According to r²SCAN+rVV10, non-crystalline Ta$_2$O$_5$-Y$_2$O$_3$-TiO$_2$ (29.5 mol% Y$_2$O$_3$ and 9.5 mol% TiO$_2$, balance Ta$_2$O$_5$) (remark: a learned potential made the glass) has a Cahill-Pohl minimum thermal conductivity at 300 K of 0.79 W/(m K), a Cahill-Pohl minimum thermal conductivity at high temperature of 0.85 W/(m K), a longitudinal speed of sound of 4.24 km/s and a transverse speed of sound of 2.26 km/s. At the r²SCAN+rVV10 level, amorphous Si0.91Zr0.09O1.021N0.653 (remark: a learned potential made the glass) shows a Cahill-Pohl minimum thermal conductivity at 300 K of 1.3 W/(m K), a Cahill-Pohl minimum thermal conductivity at high temperature of 1.6 W/(m K), a longitudinal speed of sound of 7.34 km/s and a transverse speed of sound of 4.22 km/s. According to r²SCAN+rVV10, amorphous Sn12Ge29Si9Te50 (remark: a learned potential made the glass; its conductivities tend to be high) has a Cahill-Pohl minimum thermal conductivity at 300 K of 0.30 W/(m K), a Cahill-Pohl minimum thermal conductivity at high temperature of 0.30 W/(m K), a longitudinal speed of sound of 2.59 km/s and a transverse speed of sound of 1.40 km/s. At the r²SCAN+rVV10 level, amorphous Al57Si43 oxide (remark: a learned potential made the glass) shows a Cahill-Pohl minimum thermal conductivity at 300 K of 1.2 W/(m K), a Cahill-Pohl minimum thermal conductivity at high temperature of 1.5 W/(m K), a longitudinal speed of sound of 6.78 km/s and a transverse speed of sound of 3.88 km/s. According to r²SCAN+rVV10, amorphous (HfO2)0.883(La2O3)0.117 (remark: a learned potential made the glass) has a Cahill-Pohl minimum thermal conductivity at 300 K of 0.85 W/(m K), a Cahill-Pohl minimum thermal conductivity at high temperature of 0.93 W/(m K), a longitudinal speed of sound of 4.53 km/s and a transverse speed of sound of 2.42 km/s. According to r²SCAN+rVV10, amorphous (Al2O3)0.55(MgO)0.45 (remark: a learned potential made the glass) has a Cahill-Pohl minimum thermal conductivity at 300 K of 1.4 W/(m K), a Cahill-Pohl minimum thermal conductivity at high temperature of 1.9 W/(m K), a longitudinal speed of sound of 7.92 km/s and a transverse speed of sound of 4.33 km/s. At the r²SCAN+rVV10 level, amorphous (Ta2O5)0.586(Al2O3)0.138(ZrO2)0.276 (remark: a learned potential made the glass) shows a Cahill-Pohl minimum thermal conductivity at 300 K of 0.88 W/(m K), a Cahill-Pohl minimum thermal conductivity at high temperature of 0.96 W/(m K), a longitudinal speed of sound of 4.56 km/s and a transverse speed of sound of 2.49 km/s. According to r²SCAN+rVV10, amorphous As13Te31Se56 (remark: a learned potential made the glass; its conductivities tend to be high) has a Cahill-Pohl minimum thermal conductivity at 300 K of 0.23 W/(m K), a Cahill-Pohl minimum thermal conductivity at high temperature of 0.23 W/(m K), a longitudinal speed of sound of 2.05 km/s and a transverse speed of sound of 1.09 km/s. According to r²SCAN+rVV10, amorphous (SiO2)0.606(B2O3)0.187(Al2O3)0.103(GeO2)0.103 (remark: a learned potential made the glass) has a Cahill-Pohl minimum thermal conductivity at 300 K of 0.98 W/(m K), a Cahill-Pohl minimum thermal conductivity at high temperature of 1.1 W/(m K), a longitudinal speed of sound of 5.38 km/s and a transverse speed of sound of 3.16 km/s. According to r²SCAN+rVV10, amorphous (HfO2)0.795(Nb2O5)0.205 (remark: a learned potential made the glass) has a Cahill-Pohl minimum thermal conductivity at 300 K of 0.87 W/(m K), a Cahill-Pohl minimum thermal conductivity at high temperature of 0.96 W/(m K), a longitudinal speed of sound of 4.70 km/s and a transverse speed of sound of 2.47 km/s. According to r²SCAN+rVV10, amorphous Al0.6Y0.26Si0.14O0.92N0.433 (remark: a learned potential made the glass) has a Cahill-Pohl minimum thermal conductivity at 300 K of 1.3 W/(m K), a Cahill-Pohl minimum thermal conductivity at high temperature of 1.6 W/(m K), a longitudinal speed of sound of 7.12 km/s and a transverse speed of sound of 3.85 km/s. According to r²SCAN+rVV10, amorphous (HfO2)0.601(SrO)0.301(Al2O3)0.036(ZrO2)0.062 (remark: a learned potential made the glass) has a Cahill-Pohl minimum thermal conductivity at 300 K of 0.80 W/(m K), a Cahill-Pohl minimum thermal conductivity at high temperature of 0.86 W/(m K), a longitudinal speed of sound of 4.35 km/s and a transverse speed of sound of 2.35 km/s. According to r²SCAN+rVV10, amorphous Ge26Te5Se69 (remark: a learned potential made the glass; its conductivities tend to be high) has a Cahill-Pohl minimum thermal conductivity at 300 K of 0.24 W/(m K), a Cahill-Pohl minimum thermal conductivity at high temperature of 0.24 W/(m K), a longitudinal speed of sound of 2.07 km/s and a transverse speed of sound of 1.13 km/s. At the r²SCAN+rVV10 level, amorphous La0.63Al0.19Hf0.09Y0.09O0.906N0.426 (remark: a learned potential made the glass) shows a Cahill-Pohl minimum thermal conductivity at 300 K of 0.73 W/(m K), a Cahill-Pohl minimum thermal conductivity at high temperature of 0.79 W/(m K), a longitudinal speed of sound of 4.55 km/s and a transverse speed of sound of 2.27 km/s. At the r²SCAN+rVV10 level, amorphous (Ga2O3)0.351(GeO2)0.378(WO3)0.27 (remark: a learned potential made the glass; the cells have voids) shows a Cahill-Pohl minimum thermal conductivity at 300 K of 0.72 W/(m K), a Cahill-Pohl minimum thermal conductivity at high temperature of 0.77 W/(m K), a longitudinal speed of sound of 3.77 km/s and a transverse speed of sound of 2.19 km/s. According to r²SCAN+rVV10, amorphous Si24Se76 (remark: a learned potential made the glass; its conductivities tend to be high) has a Cahill-Pohl minimum thermal conductivity at 300 K of 0.23 W/(m K), a Cahill-Pohl minimum thermal conductivity at high temperature of 0.24 W/(m K), a longitudinal speed of sound of 2.04 km/s and a transverse speed of sound of 1.09 km/s. According to r²SCAN+rVV10, a-ZnO-In2O3-SnO2 (molar ratio 62.5:25:12.5) (remark: a learned potential made the glass) has a Cahill-Pohl minimum thermal conductivity at 300 K of 0.89 W/(m K), a Cahill-Pohl minimum thermal conductivity at high temperature of 0.99 W/(m K), a longitudinal speed of sound of 4.83 km/s and a transverse speed of sound of 2.43 km/s. According to r²SCAN+rVV10, amorphous (Al2O3)0.289(Ta2O5)0.273(HfO2)0.438 (remark: a learned potential made the glass) has a Cahill-Pohl minimum thermal conductivity at 300 K of 0.92 W/(m K), a Cahill-Pohl minimum thermal conductivity at high temperature of 1.0 W/(m K), a longitudinal speed of sound of 4.82 km/s and a transverse speed of sound of 2.56 km/s. At the r²SCAN+rVV10 level, amorphous (SiO2)0.883(P2O5)0.117 (remark: a learned potential made the glass) shows a Cahill-Pohl minimum thermal conductivity at 300 K of 1.0 W/(m K), a Cahill-Pohl minimum thermal conductivity at high temperature of 1.2 W/(m K), a longitudinal speed of sound of 5.69 km/s and a transverse speed of sound of 3.43 km/s. According to r²SCAN+rVV10, amorphous As42Te58 (remark: a learned potential made the glass; its conductivities tend to be high) has a Cahill-Pohl minimum thermal conductivity at 300 K of 0.25 W/(m K), a Cahill-Pohl minimum thermal conductivity at high temperature of 0.25 W/(m K), a longitudinal speed of sound of 2.20 km/s and a transverse speed of sound of 1.18 km/s. According to r²SCAN+rVV10, amorphous (Al2O3)0.308(SiO2)0.462(Y2O3)0.231 (remark: a learned potential made the glass) has a Cahill-Pohl minimum thermal conductivity at 300 K of 1.1 W/(m K), a Cahill-Pohl minimum thermal conductivity at high temperature of 1.4 W/(m K), a longitudinal speed of sound of 6.37 km/s and a transverse speed of sound of 3.45 km/s. According to r²SCAN+rVV10, amorphous In12Si35Te53 (remark: a learned potential made the glass; its conductivities tend to be high) has a Cahill-Pohl minimum thermal conductivity at 300 K of 0.29 W/(m K), a Cahill-Pohl minimum thermal conductivity at high temperature of 0.29 W/(m K), a longitudinal speed of sound of 2.59 km/s and a transverse speed of sound of 1.43 km/s. At the r²SCAN+rVV10 level, amorphous Ge12Si26As14Te48 (remark: a learned potential made the glass; its conductivities tend to be high) shows a Cahill-Pohl minimum thermal conductivity at 300 K of 0.29 W/(m K), a Cahill-Pohl minimum thermal conductivity at high temperature of 0.29 W/(m K), a longitudinal speed of sound of 2.53 km/s and a transverse speed of sound of 1.39 km/s. According to r²SCAN+rVV10, amorphous (Nb2O5)0.333(TiO2)0.667 (remark: a learned potential made the glass) has a Cahill-Pohl minimum thermal conductivity at 300 K of 1.0 W/(m K), a Cahill-Pohl minimum thermal conductivity at high temperature of 1.2 W/(m K), a longitudinal speed of sound of 5.41 km/s and a transverse speed of sound of 2.95 km/s. At the r²SCAN+rVV10 level, amorphous In12Se88 (remark: a learned potential made the glass; its conductivities tend to be high) shows a Cahill-Pohl minimum thermal conductivity at 300 K of 0.25 W/(m K), a Cahill-Pohl minimum thermal conductivity at high temperature of 0.25 W/(m K), a longitudinal speed of sound of 2.13 km/s and a transverse speed of sound of 1.14 km/s. According to r²SCAN+rVV10, amorphous C95Si5 at 2.289 g/cm³ (remark: a learned potential made the glass) has a Cahill-Pohl minimum thermal conductivity at 300 K of 1.7 W/(m K), a Cahill-Pohl minimum thermal conductivity at high temperature of 3.1 W/(m K), a longitudinal speed of sound of 11.5 km/s and a transverse speed of sound of 6.53 km/s. According to r²SCAN+rVV10, amorphous In19Se81 (remark: a learned potential made the glass; its conductivities tend to be high) has a Cahill-Pohl minimum thermal conductivity at 300 K of 0.29 W/(m K), a Cahill-Pohl minimum thermal conductivity at high temperature of 0.29 W/(m K), a longitudinal speed of sound of 2.38 km/s and a transverse speed of sound of 1.31 km/s. At the r²SCAN+rVV10 level, amorphous (SnO2)0.636(In2O3)0.136(SiO2)0.136(WO3)0.091 (remark: a learned potential made the glass) shows a Cahill-Pohl minimum thermal conductivity at 300 K of 0.88 W/(m K), a Cahill-Pohl minimum thermal conductivity at high temperature of 0.97 W/(m K), a longitudinal speed of sound of 4.75 km/s and a transverse speed of sound of 2.46 km/s. At the r²SCAN+rVV10 level, amorphous (ZrO2)0.864(Al2O3)0.136 (remark: a learned potential made the glass) shows a Cahill-Pohl minimum thermal conductivity at 300 K of 1.1 W/(m K), a Cahill-Pohl minimum thermal conductivity at high temperature of 1.3 W/(m K), a longitudinal speed of sound of 5.99 km/s and a transverse speed of sound of 3.19 km/s. At the r²SCAN+rVV10 level, amorphous (SiO2)0.718(B2O3)0.16(P2O5)0.064(Li2O)0.058 (remark: a learned potential made the glass; the cells have voids) shows a Cahill-Pohl minimum thermal conductivity at 300 K of 1.0 W/(m K), a Cahill-Pohl minimum thermal conductivity at high temperature of 1.1 W/(m K), a longitudinal speed of sound of 5.24 km/s and a transverse speed of sound of 3.18 km/s. At the r²SCAN+rVV10 level, amorphous (B2O3)0.7(P2O5)0.3 (remark: a learned potential made the glass) shows a Cahill-Pohl minimum thermal conductivity at 300 K of 1.1 W/(m K), a Cahill-Pohl minimum thermal conductivity at high temperature of 1.2 W/(m K), a longitudinal speed of sound of 5.38 km/s and a transverse speed of sound of 3.18 km/s. At the r²SCAN+rVV10 level, amorphous Ga9Se91 (remark: a learned potential made the glass; its conductivities tend to be high) shows a Cahill-Pohl minimum thermal conductivity at 300 K of 0.24 W/(m K), a Cahill-Pohl minimum thermal conductivity at high temperature of 0.25 W/(m K), a longitudinal speed of sound of 2.08 km/s and a transverse speed of sound of 1.10 km/s.